Calculated properties

At the BEEF-vdW level, trigonal Ru1 Ta2 [#164] shows a density of states within about 0.4 eV of the Fermi level of 0.545 states/eV per atom. According to optB88-vdW, rhombohedral Pt3 Ti2 Zn2 [#166] (remark: doubtful: it includes the strain energy of another functional's geometry) has an energy of formation of -0.7 eV per atom. At the PBEsol level, orthorhombic ordered Si0.5Sn0.5 [#53] shows a density of states within about 0.2 eV of the Fermi level of 0.092 states/eV per atom. At the MACE-MPA-0 (machine-learned potential) level, rhombohedral Al2 In1 N7 Sc4 [#166] shows an energy of formation of -1.4 eV per atom. At the r²SCAN+rVV10 level, neutral interstitial Cu in cubic Cd1 F6 Ni1 Rb2 [#225] (30-atom cell) (remark: not the ground state) shows a net spin moment of the cell of 5 μB and a largest spin moment on one atom of 1.720 μB. According to HISS, IrGe4 [P3121] has a density of states within about 0.4 eV of the Fermi level of 0.149 states/eV per atom. According to TASK, trigonal Mg1 S3 Sr2 (10-10) [#164] (10.5 Å film) has an electron affinity of 1.3 eV. According to r2SCAN, the (100) surface of Sc2MoSi2 [P4/mbm] (10.0 Å film) has a work function of 3.7 eV. At the WC level, substitutional Ga on the Ge site (site 1 of 2) in monoclinic Ag4 Ge2 Hg1 S7 [#9] (1 in 4) (remark: doubtful: it includes the strain energy of another functional's geometry) shows a substitution energy of -0.2 eV. At the r2SCAN level, substitutional Ag on the Cu site in cubic Cu2 Li1 Si1 [#225] (1 in 16) shows a density of states within about 0.4 eV of the Fermi level of 0.210 states/eV per atom. According to LDA+U, monoclinic F4 Li1 Mn1 (010) [#14] (4.6 Å film) has a net moment of 0.7 μB per atom. At the HSE12s level, tetragonal Cu1 F3 Rb1 [#127] shows a density of states within about 0.4 eV of the Fermi level of 0.203 states/eV per atom. At the r2SCAN level, tetragonal In1 N1 Sr1 (100) [#129] (3.8 Å film) shows an electron affinity of 1.9 eV. According to DD-RSH-CAM, the neutral Si self-interstitial in rhombohedral N2 Si1 Zn1 [#160] (28-atom cell) has a calculated widest gap near the Fermi level of 2.824 eV and a calculated gap between filled and empty levels of 2.824 eV. At the LDA level, monoclinic O2 Rb1 (010) [#15] (6.8 Å film) (remark: doubtful: it includes the strain energy of another functional's geometry) shows a surface energy of 0.3 J/m². At the r²SCAN+SOC level, P substituting for Si (site 2 of 2) in Ge4Si [Cm] (1 in 6) (remark: doubtful: it includes the strain energy of another functional's geometry) shows a substitution energy of 0.7 eV. According to LDA, tetragonal Fe1 Pd4 Pt4 (110) [#139] (11.6 Å film) has a work function of 5.5 eV. According to r²SCAN+D3(BJ), a neutral S vacancy (next to 3 Zr) in HfZrSSe3 [P3m1] (48-atom cell) (remark: doubtful: the moment doesn't fit the electron count, so bands are partly filled on this k-mesh) has a net spin moment of the cell of 1.125 μB and a largest spin moment on one atom of 0.126 μB. At the HSE06 level, tetragonal ordered TiTa0.5Nb0.5N2 (100) [#139] (4.3 Å film) shows a density of states within about 0.2 eV of the Fermi level of 0.437 states/eV per atom. According to GFN1-xTB (tight binding), trigonal C1 Si5 [#164] has a density of states within about 0.4 eV of the Fermi level of 0.086 states/eV per atom. According to r2SCAN, a neutral As-site vacancy in monoclinic As2 B2 Ga1 Sb1 [#8] (30-atom cell, from the pure elements) (remark: doubtful: a label or description may not fit the structure that was computed) has a defect formation energy of 0.5 eV. At the HSE06 level, S substituting for O (4-fold site) in K2Al2O3F2 [C2/m] (1 in 12) shows a calculated widest gap near the Fermi level of 5.189 eV and a calculated gap between filled and empty levels of 5.189 eV. According to MS-B86bl, Co substituting for Pd in PdAu3 [P63/mmc] (1 in 6) has a density of states within about 0.4 eV of the Fermi level of 0.392 states/eV per atom, a spin polarisation near the Fermi level of -9.23 %, a net spin moment of the cell of 2.173 μB and a largest spin moment on one atom of 2.029 μB. At the HISS level, a (100) slab of Au7 Pd5 (about 13 Å thick ({10-12} on the underlying hexagonal axes), with Cd for the outermost Au) shows a calculated band gap of 0.0 eV.